Computed values

According to PBEsol, KNb2O5 (space group I-4m2, No. 119) has a ΔH_f of -2.6 eV atom⁻¹.